Q: What does DFT-PBE give for Mg$_2$NbNi$_3$Sb$_3$ (I$\bar{4}$m2, No. 119)?
A: The formation energy per atom is -0.4 eV/atom.

Q: What does BEEF-vdW against the same mixture give for LiNi$_2$H$_3$ (C2/c, No. 15) (compare: mixture)?
A: The ΔE vs. competing-phase mixture (BEEF-vdW) is 43 meV atom⁻¹.

Task: estimate the DFT-r2SCAN result for MgS$_2$O$_7$ (Cmcm, No. 63).
Answer: calculated density 2.48 g/cm³, formation energy ΔE$_{cp}$ relative to the most competing phases 10 meV atom⁻¹ and cohesive energy per atom 4.53 eV/atom

Task: estimate the r2SCAN+U result for Ba$_2$FeRuO$_6$ (I4/mmm, No. 139).
Answer: total magnetic moment per atom 0.0 Bohr magnetons per atom

Task: estimate the DFT-r2SCAN result for KCd$_3$InO$_5$ (P2/m, No. 10).
Answer: shear elastic modulus 49 GPa and modulus of elasticity in tension 131 GPa

Q: What does DFT-HSE06 give for NO$_3$Br (P2$_1$, No. 4)?
A: The calculated bandgap energy is 4.0 eV.

Task: estimate the r2SCAN+D4 result for Hg$_3$AsSe$_4$Br (P6$_3$mc, No. 186).
Answer: total magnetic moment per atom 0.0 Bohr magnetons per atom

Task: estimate the DFT-r2SCAN result for LiY$_2$CuGe$_2$ (P2$_1$/m, No. 11).
Answer: total magnetic moment per atom 0.0 Bohr magnetons per atom

Q: What does DFT-r2SCAN give for Cs$_2$AgF$_5$ (P4/mmm, No. 123)?
A: The highest magnetic moment on any atom is 0.79 μB, the magnetization is 0.00 T and the min(E$_{non}$-FM) − E$_{FM}$ is -54 meV per magnetic atom.

Task: estimate the DFT-r2SCAN result for FePd$_3$B (Pnma, No. 62).
Answer: calculated density 9.52 g/cm³, formation energy ΔE$_{cp}$ relative to the most competing phases 148 meV atom⁻¹, cohesive energy per atom 4.72 eV/atom and total DOS at the Fermi energy 0.45 per eV per atom

Q: What does DFT-r2SCAN give for BaSrBi$_2$O$_6$ (R3, No. 146)?
A: The formation energy per atom is -2.0 eV/atom.

Q: What does r2SCAN+rVV10 give for CoCl$_2$ (P$\bar{3}$m1, No. 164)?
A: The total magnetic moment per atom is 0.5 Bohr magnetons per atom.

Task: estimate the r2SCAN+rVV10 result for RbMn$_2$Zn$_2$As$_3$ (P$\bar{4}$m2, No. 115).
Answer: calculated direct band gap 1.02 eV

Task: estimate the the RPA on the volume (on PBEsol's orbitals) result for Ba$_2$AsI (R$\bar{3}$m, No. 166).
Answer: V$_0$ (RPA) 41.21 Å³/atom

Q: What does DFT-r2SCAN give for Mg$_2$Zr$_5$Pt (I4/mcm, No. 140)?
A: The volume is 22 Å³/atom.

Q: What does rev-vdW-DF2 give for BaBi$_2$Te$_2$Se$_2$ (R$\bar{3}$m, No. 166)?
A: The calculated bandgap energy is 0.5 eV.